Computed values

With HSE06 ΔSCF on r2SCAN geometries, we obtain for a complex of a Cl-for-S substitution and a P-for-S substitution (ClS–PS) in 2H-MoS₂ (2H polytype, at the measured lattice, charge 0, atom: P with 3 Mo at 2.43 Å, part of the defect) (remark: such values missed their lab check, which had only other elements) a P 2p BE shift referenced to the phosphorus-on-sulfur defect with charge -1 of 0.49 eV.

With HSE06 ΔSCF on r2SCAN geometries, we obtain for a complex of a Te-for-P substitution and a P vacancy defect (TeP–VP) in zinc-blende GaP (charge +2, atom: P with 4 Ga at 2.31 to 2.39 Å, 3.8 Å from the defect) (remark: such values missed their lab check, which had only other elements; one k-point can split like atoms by about 0.3 eV) a P 2p BE shift vs. pristine crystal of 0.78 eV.